Cr2Rh9W [R3m] by r²SCAN with spin–orbit coupling -> anisotropy constant K -0.22 MJ/m³, E_MAE -0.12 meV per magnetic atom
CaCuO4Pt [C2/c] by r²SCAN -> hole effective mass at 9° from the c axis 1.8 m_e, mh* (∥ b) 3.6 m_e, effective mass of holes at 9° to the bc-plane normal 4.9 m_e
ZrNb(PO4)3 [R3c], at 300 K by r²SCAN -> thermal-conductivity-weighted median phonon group velocity 2.4 km/s
NPuScSe2 [P4/nmm] by r²SCAN -> magnetic moment on the plutonium atom 3.59 μB, magnetic moment on the nitrogen atom -0.27 μB
FeH2O7P2 [C2/c], at 300 K by r²SCAN+U -> 100 × τ_4ph⁻¹/τ_total⁻¹ for heat-carrying modes 7, tunnelling contribution as a percentage of thermal conductivity 11
Fe6Si6Y [P6/mmm] by r²SCAN with spin–orbit coupling -> anisotropy constant K 0.10 MJ/m³, E_MAE 0.017 meV per magnetic atom
AgF6Os [R-3] by r²SCAN -> principal component of the electric field gradient at the osmium site -0.88 ×10²¹ V/m², asymmetry parameter η of the Os EFG tensor 0.09, magnitude of CQ(Os) 18.2 MHz, highest zero-field quadrupole resonance frequency of the Os nuclei 9.12 MHz
HgS [P6_3/m], p-type carriers by r²SCAN with spin–orbit coupling (remark: The undoped crystal's own electrons and holes change the coefficient by 10 μV/K or more up to 10¹⁸ per cm³ at 300 K, up to 10¹⁹ at 600 K and up to 10²⁰ at 900 K, and the second set's often at heavier doping and lower temperature too. Those values, of which some even have their sign reversed, hang on the gap, and on giving electrons and holes the same relaxation time. r2SCAN usually makes a gap too narrow. HSE06 gives these bands a gap of 0.67 eV) -> 300 K Seebeck coefficient when doped to 1e+21 carriers per cubic centimeter 8 μV K⁻¹
CeMgPd [P-62m] by r²SCAN -> real part of the relative permittivity at 633 nm -8.0, imaginary part of the relative permittivity at 633 nm 14
NiPd5Zn4 [P4/mmm] by r²SCAN with spin–orbit coupling -> anisotropy constant K -0.27 MJ/m³, E_MAE -0.23 meV per magnetic atom
BaF7Ta [Pa-3], W_Ta defect, in the growth that favours it most by r²SCAN with HSE06 band edges -> defect formation energy E^f for a mid-gap Fermi level -1.14 eV
FeLaSi2 [Cmcm] by r²SCAN with spin–orbit coupling -> Fe orbital moment for magnetization along [1 0.05 0.60] 0.071 μB, Fe orbital moment for magnetization along [−0.60 1 −0.51] 0.062 μB
CrPd8Au2 [C2/m] by r²SCAN with spin–orbit coupling -> anisotropy constant K 0.20 MJ/m³, E_MAE 0.21 meV per magnetic atom
AuLa2NNi [P4/mmm], 197Au Mössbauer parameters by r²SCAN -> QS(Au) -0.07 mm/s
ScN0.27O1.09/GaAs by r²SCAN (remark: a learned potential made the glass; this method failed its lab check) -> gate insulator density ρ_ins 3.675 g cm⁻³, ε∞ of the gate dielectric 4.837
AuIn2Zr [P4/mmm], 197Au Mössbauer parameters by r²SCAN -> QS(Au) 1.94 mm/s, principal component of the electric field gradient at the gold site 18.3 ×10²¹ V/m², asymmetry parameter η of the Au EFG tensor 0.00
half-Heusler TaCoSn [F-43m], holes by HSE06 with spin–orbit coupling -> 300 K Seebeck coefficient when doped to 1e+18 carriers per cubic centimeter 664 μV K⁻¹, 300 K Seebeck coefficient when doped to 1e+19 carriers per cubic centimeter 469 μV K⁻¹, 300 K Seebeck coefficient when doped to 1e+20 carriers per cubic centimeter 293 μV K⁻¹, 300 K Seebeck coefficient when doped to 1e+21 carriers per cubic centimeter 155 μV K⁻¹
CaCl9Cs3Hg2 [P-3m1] by r²SCAN+rVV10 -> magnitude of CQ(Hg) 0.696 MHz, highest zero-field quadrupole resonance frequency of the Hg nuclei 0.348 MHz
SnVSe2 [P-6m2] by r²SCAN with spin–orbit coupling -> V orbital moment for magnetization along [120] -0.001 μB
film of ZrSiSe(001) on Bi12SiO20(100) by r²SCAN+rVV10 with HSE06 band edges (remark: this method failed a lab check: a barrier's change between two metals on one substrate) -> n-type barrier height 0.83 eV
La2O6RhY [P2_1/c], Ho_La defect, in the growth that favours it most by r²SCAN with HSE06 band edges -> formation energy at the VBM for charge state 0 0.70 eV
monoclinic HfO2 [P2_1/c], Ti_i defect, in the growth that favours it most by r²SCAN with HSE06 band edges -> formation energy at the VBM for charge state +1 -0.71 eV
Ti0.8Be0.2O1.8/4H-SiC by r²SCAN with hybrid band edges (remark: a learned potential made the glass; this method failed a lab check: barrier for electrons) -> conduction-edge offset (Ti0.8Be0.2O1.8 relative to 4H-SiC) -0.369 eV
TaNiIrAl [F-43m] by r²SCAN -> Curie-Weiss temperature θCW 165 K
BaCaF7Ga [P2/c], p-type carriers by r²SCAN with spin–orbit coupling (remark: The holes are so heavy that they may hop rather than move in bands, which the calculation assumes) -> (S²σ/τ)_max at T = 300 K 1.5 ×10¹⁰ W/(m K² s), (S²σ/τ)_max at T = 600 K 1.2 ×10¹⁰ W/(m K² s), (S²σ/τ)_max at T = 900 K 1.8 ×10¹⁰ W/(m K² s)
SnGeTe2 [Pnma] by r²SCAN with spin–orbit coupling (remark: The undoped crystal's own electrons and holes change the coefficient by 10 μV/K or more up to 10¹⁸ per cm³ at 300 K, up to 10¹⁹ at 600 K and up to 10²⁰ at 900 K, and the second set's often at heavier doping and lower temperature too. Those values, of which some even have their sign reversed, hang on the gap, and on giving electrons and holes the same relaxation time. r2SCAN usually makes a gap too narrow. HSE06 gives these bands a gap of 0.47 eV) -> intrinsic a-axis conductivity normalised by the relaxation time τ at 300 K 0.016 ×10¹⁸ per Ω m s, intrinsic a-axis conductivity normalised by the relaxation time τ at 600 K 0.38 ×10¹⁸ per Ω m s, intrinsic a-axis conductivity normalised by the relaxation time τ at 900 K 1.3 ×10¹⁸ per Ω m s
Ca3N2 [R-3c], Co on Ca's site by r²SCAN with HSE06 band edges -> zero-phonon line for electron capture in charge state +2 1.04 eV, Franck–Condon shift for electron capture at charge +2 0.58 eV, average phonon energy for electron capture in charge state +2 65 meV, lower bound on the Huang–Rhys factor S for electron capture in charge state +2 8.9, classical activation energy for non-radiative electron capture by a centre of charge +2 0.09 eV
AuGaY [P-6m2] by r²SCAN -> principal component of the electric field gradient at the gold site 41.7 ×10²¹ V/m², asymmetry parameter η of the Au EFG tensor 0.00, magnitude of CQ(Au) 552 MHz, highest zero-field quadrupole resonance frequency of the Au nuclei 276 MHz
CeHf3O8 [P1] by GW (G0W0@r²SCAN) -> computed band gap 3.79 eV
As2IrNiSr [I-4m2] by r²SCAN -> principal component of the electric field gradient at the arsenic site 0.94 ×10²¹ V/m²
α-Cu2O7P2 [C2/c], at 300 K by r²SCAN -> median heat-carrier speed in the least thermally conductive direction 1.7 km/s, median heat-carrier lifetime in the least thermally conductive direction 6.5 ps
O12TeTl6 [R-3] by HSE06 with spin–orbit coupling (remark: The holes are so heavy that they may hop rather than move in bands, which the calculation assumes) -> undoped Seebeck coefficient at 600 K in the density-of-states scattering model -577 μV K⁻¹, undoped Seebeck coefficient at 900 K in the density-of-states scattering model -350 μV K⁻¹